Rb12Zn17GeS24 (space group C2) by HSE06 -> calculated VBM–CBM gap 2.55 eV
Ge1 Hf1 Ni1 (space group F-43m) by HSE06 -> calculated VBM–CBM gap 0.73 eV
Al1 Li1 S6 Si6 Zn4 (space group Cmc21) by HSE06 -> calculated VBM–CBM gap 1.35 eV
LiTlMg2Zn4S8 (space group P-42m), start: r²SCAN by GW (G₀W₀@r²SCAN) -> calculated VBM–CBM gap 3.23 eV
B5 S3 Se2 (space group R-3m) by HSE06 with spin-orbit coupling -> calculated VBM–CBM gap 2.63 eV
As16 P2 S15 Si15 (space group P1) by G0W0 with spin-orbit coupling -> calculated VBM–CBM gap 1.00 eV
Gd1 Nb1 O16 Zr6 (space group P1) by HSE06 -> calculated VBM–CBM gap 4.85 eV
Cr1 Ga2 Te4 (space group P-3m1) by r²SCAN+rVV10 -> calculated VBM–CBM gap 0.00 eV
Ir2 O7 Si2 (space group C2/m) by r2SCAN -> calculated VBM–CBM gap 1.48 eV
Ni3CuN (space group Pm-3m), no spin by r2SCAN -> calculated VBM–CBM gap 0.00 eV; vs experimental value: Ni3CuN (perovskite, Pm-3m): band gap 0 eV (a metal, no gap)
O5 Pb1 Sr4 (space group I4/m) by HSE06 -> calculated VBM–CBM gap 3.46 eV
lead aluminate (space group Cm) by HSE06 -> calculated VBM–CBM gap 4.56 eV